Computed values

trigonal In₄Al₂P₃Sb₃ in No. 156 by DFT-PBE (remark: doubtful: it includes the strain energy of another functional's geometry) => ΔEf -0.2 eV/atom
zinc-blende GaP in F-43m by rSCAN => orientationally averaged effective hole mass (harmonic average) 0.223 m_0 [experimental value: hole mass = 0.6 m_e (cubic)]
monoclinic ordered PdGe₀.₂₅Si₀.₇₅ in No. 6 by SevenNet-l3i5 (machine-learned potential) => ΔEf -0.5 eV/atom
BaLaBiI8 in C2 by DFT-PBEsol => ΔEf -1.4 eV/atom
tetragonal Cd₂ZnTe₃ in No. 119, -3% uniaxial strain along [001] by DFT-PBEsol => a 4.535 Å, c 18.57 Å, ρ 5.851 g/cc, nearest-neighbor distance averaged over all atoms 2.723 Å, minimum first-shell distance around Cd 2.790 Å, distance from Cd to its farthest first-shell neighbor 2.794 Å
t-HfO₂, +1.5% biaxial strain in the (001) plane by DFT (LDA) => a 3.580 Å, c 5.045 Å, ρ 10.81 g/cc, nearest-neighbor distance averaged over all atoms 2.065 Å, minimum first-shell distance around O 2.065 Å, distance from O to its farthest first-shell neighbor 2.574 Å [experimental value: unstrained HfO2 (phase not stated): density = 10.108 g/cm³ (X-ray diffraction)]
cubic Mn₃GaN in No. 221 by HSE03 => maximum local spin moment 2.876 Bohr magnetons [experimental value: ordered moment = 2.34 μB (cubic, for Mn, 4.2 K)]
Ta2NbCN2 in Pm by MACE-MPA-0 (machine-learned potential) (remark: without LO-TO splitting) => top zone-centre optical mode 566 cm-1
Y4Co16B3C in P-6m2 by DFT-PBE => ΔEf -0.3 eV/atom
hexagonal ordered W₀.₅Mo₀.₅Te₂ in No. 187 by PBE+D3(BJ) => elastic stiffness constant C33 69.60 GPa, elastic stiffness constant C44 30.62 GPa, Poisson's ratio (Voigt–Reuss–Hill average) 0.171
MoTe₂, isolated sheet by rev-vdW-DF2 => orientationally averaged effective hole mass (harmonic average) 0.700 m_0
InN by DFT (LDA) => a 3.508 Å, c 5.670 Å, ρ 7.080 g/cc, nearest-neighbor distance averaged over all atoms 2.139 Å [experimental value: a = 3.533, c = 5.693 Å (hexagonal), density = 6.81 g/cm³ (298 K)]